Calculated properties

crystal	symmetry	method	minimum directional plasma frequency [eV]	maximum plasma frequency over all directions [eV]	v_F (rms) [10⁵ m/s]	resistivity scaling figure of merit ρ_0 × λ [10⁻¹⁶ Ω m²]	minimum ρλ over the transport axes [10⁻¹⁶ Ω m²]	resistivity scaling figure of merit ρ_0 × λ (worst axis) [10⁻¹⁶ Ω m²]
Zr6OsPb2	#189	r²SCAN	2.15	4.87	2.92	14.5	7.4	27.4